Simulation summary

Compound & Space group & Case & Theory & Remark & Result \\
\hline
intermediate local minimum on the potential energy surface of the gas-phase protolysis Ta(OH)$_3$I$_2$ + H$_2$O → Ta(OH)$_4$I + HI & - & singlet, whose only reacting bonds are the old H-O and the new Ta-O & ωB97X-D3(BJ) & - & Ta–I distance (bond broken in the reaction) 3.91 angstrom; MBO(Ta–I) for the bond broken during the reaction 0.13; H–O distance (bond broken in the reaction) 1.02 angstrom; MBO(H–O) for the bond broken during the reaction 0.78; r(Ta–O) for the bond made in the reaction 2.19 angstrom; Mayer bond order (MBO) of the Ta–O bond created during the reaction 0.50 \\
amorphous In-Ga-Zn oxide (In:Ga:Zn = 1:2:1) & - & O atom (bonded to 2 Ga and 1 Zn; 3.68 Å from the defect) at an O vacancy (charge +2; the missing O was bonded to 1 In and 2 Ga; nearest metals Ga at 2.1 Å, Ga at 2.3 Å, In at 3.2 Å, In at 3.4 Å and Ga at 3.5 Å) & LAK on r²SCAN geometries & such values missed their lab check; a learned potential made the glass; the structure isn't a minimum in HSE06; includes a lasting rearrangement of the glass & ¹⁷O quadrupolar coupling constant C_Q 3.65 MHz \\
4H-SiC & P6$_3$mc & C-site Fe, 4H polytype, quasi-cubic (k) C site, charge +1, 1 unpaired electron, Fe relaxed off the site, like an interstitial beside a vacancy, no free-carrier scattering, 1e20 defects/cm³, averaged over directions & PBEsol (partly with r²SCAN force constants) + T-matrix and Boltzmann transport & the same calculation in r2SCAN missed its lab check on dopants that give free carriers; the defect's scattering is probably a little low; leaves out scattering by the defect's spin or reorientation; may not be converged in the phonon mesh; from a small supercell, whose images affect the defect strongly & LTC at room temperature with a 20 nm boundary MFP 21.5 W/(m·K); LTC at room temperature with a 100 nm boundary MFP 39.2 W/(m·K); LTC at room temperature with a 1000 nm boundary MFP 57.9 W/(m·K) \\
hydroxylated monoclinic HfO2(-111), with 2.3 terminal OH and 2.3 bridging OH per nm² & - & band of the symmetric Hf-O stretch of OH bonded to two Hf (mixed with the symmetric Hf-O stretch of O bonded to two Hf; 3 modes per cell) at the reacting site before the step (O)2HfCl2* + H2O → (O)2HfCl(OH)* + HCl (earlier: HfCl4 binds at O-H and loses Cl as HCl, then the grafted group loses Cl as HCl to another O-H), 1.3 nm² cell & rev-vdW-DF2 & not checked against measurements; less sure, as it couples to atoms that were held & out-of-plane IR intensity per cell 30 km/mol \\
As in place of Si at the coincidence heterointerface of tetragonal MoSi$_2$(110) and pure Ru(0001) & - & substituting for Si 1.3 Å from the interface plane, one solute atom per 1.24 nm², matched at 7:19 surface cells, rotated by 4.2°, Ru strained by 1.6% and 1.3% & r2SCAN meta-GGA & not checked against measurements; an idealized interface, with no sites tried inside the Ru & ΔE$_{seg}$ from a substitutional site in bulk MoSi$_2$ (negative = attractive) -0.43 eV \\
splitting of surface-bound Si$_2$H$_6$ into adsorbed SiH$_3$SiH$_2$ and one hydrogen adatom on the silicon-terminated (10$\bar{1}$2) face of NbSi$_2$ precovered with 5.2 iodine atoms per square nanometer & - & 1.53 nm² cell & RPBE//rev-vdW-DF2 & the surface itself rearranges; an adsorbed state may be short-lived; the layer rearranges into a higher form than its reference, and a lower one may exist; no saddle, as the path falls straight to the products; the reactant is unbound in this method, so this means little & forward barrier on the proposed reaction coordinate, measured from the adsorbed reactant 0.05 eV \\
gas-phase reaction of WO2Cl2 with (CH3)2NNH2 giving WO2(CH3N(CH3)NH)Cl and HCl & - & - & PW6B95-D3(BJ)//ωB97X-D3(BJ) & the same calculation in ωB97M-V missed its lab check on transition metals' reaction enthalpies & H(products) − H(reactants) at 298 K -4.8 kJ/mol \\
amorphous 1:3:6 indium-gallium-zinc oxide & - & O atom (bonded to 1 Ga and 3 Zn at 1.90 to 2.12 Å), defect-free, quenched sample 7 & r2SCAN meta-GGA & such values missed their lab check; a learned potential made the glass & ¹⁷O quadrupolar coupling constant C_Q 1.28 MHz; quadrupolar asymmetry parameter η$_Q$ 0.83 \\
wurtzite GaN & P63mc & Fe on Ga's site next to Ge on Ga's site, charge 0, spin 2, about C1 symmetry, nucleus: Ga with 4 N at 1.91 to 1.96 Å, 3.19 Å from the atom with the most spin & DD-PBE0 on HSE06 geometries & - & ⁶⁹Ga quadrupolar coupling constant C$_Q$ -10.2 MHz; net unpaired spin inside the atomic Voronoi polyhedron 0.006 electrons \\
VN & P$\bar{6}$m2 & Pt diffusion by exchange with a vacancy, on V's site, paired with a vacancy of V & r2SCAN meta-GGA & this method missed its lab check; a structure wasn't relaxed in its final electronic state & Q at fixed vacancy concentration 1.89 eV \\
reaction HCl* → Cl* + H* on Si-terminated IrSi(011) (axes b < a < c) precovered with 8.9 Cl per nm² & - & 1.57 nm² cell & rev-vdW-DF2 & this method missed its lab check on clean surfaces' barriers & activation energy from the adsorbed reactant 0.16 eV; E$_{TS}$ − E(separately adsorbed products) 0.92 eV; change in transition-state energy from the clean surface, with both energies relative to the gas 0.24 eV \\
reaction Mo(N(CH3)2)4* + H* → Mo(N(CH3)2)3* + HN(CH3)2* on Si-terminated tetragonal MoSi2(112) & - & - & r²SCAN+rVV10//rev-vdW-DF2 & the same calculation in rev-vdW-DF2 missed its lab check; the surface itself rearranges; the barrier may be far too high, as the path may not begin at the reactant's lowest pose; only an estimate, as no saddle converged; further bonds break past the saddle & E$_a$ relative to separately adsorbed reactants 1.78 eV \\
reaction Rh(EtCp)(chd)* → Rh(cyclo[CH2CHCHCHCHCH])(EtCp)* + H* on Rh(211) precovered with 1.1 (EtCp) per nm² & - & 1.78 nm² cell, chd: 1,3-cyclohexadiene & RPBE//rev-vdW-DF2 & - & transition-state energy referenced to the vapor-phase reactant 0.69 eV; change in transition-state energy from the clean surface, with both energies relative to the gas 0.51 eV \\
RuAl (CsCl prototype) with Al replaced by Co at the Σ5 [001](210) STGB & - & 0.84 solute atoms per nm² & RPBE & not checked against measurements & ΔE$_{seg}$, most stable site, referenced to the like site in bulk RuAl (negative for binding) -0.25 eV \\
amorphous InGaZnO$_4$ with one added Ni atom & - & charge +3, Fermi level at mid-gap, mean over cells' lowest sites & PBEsol on r²SCAN geometries & not checked against measurements; a learned potential made the glass & solution energy referenced to bulk Ni -0.91 eV; solution energy relative to an isolated Ni atom -6.37 eV \\
amorphous In-Ga-Zn oxide (In:Ga:Zn = 2:3:1) & - & O atom (bonded to 3 In; 3.62 Å from the defect) at interstitial H (charge -1; as a hydroxyl; nearest metals In at 2.6 Å, Ga at 2.8 Å, In at 2.9 Å, Ga at 3.0 Å and In at 3.1 Å) & r2SCAN meta-GGA & such values missed their lab check; a learned potential made the glass; metals trap two of the electrons, and in HSE06 such forms are almost never as stable as charge +1; includes a lasting rearrangement of the glass & ¹⁷O quadrupolar coupling constant C_Q 5.30 MHz; quadrupolar asymmetry parameter η$_Q$ 0.26 \\